{"compound": "FeCo3Ni8", "space_group": "P-31m, no. 162", "system": "(10-10) surface, film thickness 11.0 Å", "method": "HSEsol", "remark": "doubtful: it includes the strain energy of another functional's geometry", "surface energy per unit area [J/m^2]": 2.03}
{"compound": "wolframite-type GaNbO4", "system": "(001) surface, film thickness 7.4 Å", "method": "r2SCAN+D3(BJ)-ATM", "surface energy per unit area [J/m^2]": 1.63}
{"compound": "Ba2PdSn6", "space_group": "P-3m1, no. 164", "system": "(10-10) surface, film thickness 17.8 Å", "method": "HSE12s", "remark": "doubtful: it includes the strain energy of another functional's geometry", "surface energy per unit area [J/m^2]": 0.35}
{"compound": "NbV2", "space_group": "P63/mmc, no. 194", "system": "(10-10) surface, film thickness 13.1 Å", "method": "DFT-r2SCAN", "surface energy per unit area [J/m^2]": 2.73}
{"compound": "Ba3Pd2Ge4", "space_group": "C2/m, no. 12", "system": "(110) surface, film thickness 11.9 Å", "method": "DFT-r2SCAN", "surface energy per unit area [J/m^2]": 0.75}
{"compound": "In4S3Se3", "space_group": "C2", "system": "(100) surface, 14.7 Å film", "method": "PET-MAD-S 1.6 (machine-learned potential)", "surface energy per unit area [J/m^2]": 0.38}
{"compound": "AgCu6", "space_group": "Immm", "system": "(110) surface, 6.3 Å film", "method": "DFT-r2SCAN", "surface energy per unit area [J/m^2]": 1.39}
{"compound": "Fe2Al", "space_group": "I41/amd, no. 141", "system": "(001) surface, film thickness 22.3 Å", "method": "DFT (LDA)", "remark": "doubtful: it includes the strain energy of another functional's geometry", "surface energy per unit area [J/m^2]": 2.13}
{"compound": "Ag", "space_group": "Fm-3m, no. 225", "system": "(311) surface, film thickness 9.8 Å", "expt.": "Ag (Fm-3m): mean surface energy 1.14 J/m² (crystal-vapour)", "method": "DFT-PBEsol", "surface energy per unit area [J/m^2]": 1.18}
{"compound": "zircon-type ScVO4", "space_group": "I41/amd, no. 141", "system": "(110) surface, film thickness 9.6 Å", "method": "DFT-PBEsol", "surface energy per unit area [J/m^2]": 0.76}
{"compound": "Sc2ZrO", "space_group": "P63/mmc, no. 194", "system": "(10-10) surface, film thickness 10.9 Å", "method": "r2SCAN+D3(BJ)", "surface energy per unit area [J/m^2]": 1.99}
{"compound": "Fe2Co3Pt4", "space_group": "C2/m, no. 12", "system": "(001) surface, film thickness 22.5 Å", "method": "CHGNet 0.3.0 (machine-learned potential)", "surface energy per unit area [J/m^2]": 1.27}
{"compound": "RbKC2", "space_group": "Pnma", "system": "(010) surface, 11.4 Å film", "method": "DFT-HSE06", "surface energy per unit area [J/m^2]": 0.25}
{"compound": "Ag3InSn2", "space_group": "Cmcm, no. 63", "system": "(010) surface, film thickness 12.8 Å", "method": "PET-MAD-S 1.6 (machine-learned potential)", "surface energy per unit area [J/m^2]": 0.74}
{"compound": "Ti2Ni2Al", "space_group": "P4/mbm, no. 127", "system": "(100) surface, film thickness 10.1 Å", "method": "HSEsol", "remark": "doubtful: it includes the strain energy of another functional's geometry", "surface energy per unit area [J/m^2]": 2.67}
{"compound": "La6P5S", "space_group": "C2/m, no. 12", "system": "(010) surface, film thickness 18.9 Å", "method": "MACE-MPA-0 (machine-learned potential)", "surface energy per unit area [J/m^2]": 1.29}